First-principles data

DFT (PBE) run on Zr3CN (space group R3c, #161), +2.4% equibiaxial strain in (0001) finished: density of states within about 0.2 eV of the Fermi level = 0.805 states/eV per atom, energy relative to the unstrained cell = 19.80 meV/atom, mean in-plane stress, positive in tension = 8.488 GPa
optB88-vdW run on bcc Sr finished: density of states within about 0.2 eV of the Fermi level = 1.053 states/eV per atom, mean Fermi velocity = 3.045 10⁵ m/s, shear modulus (Hill average) = 6.92 GPa, Young's modulus (Hill average) = 17.42 GPa, elastic constant C11 = 14.65 GPa, elastic constant C12 = 10.71 GPa [observed: Sr (fcc, Fm-3m): Young's modulus 16 GPa; Sr (α (A1), Fm-3m): shear modulus 6.03 GPa (298 K)]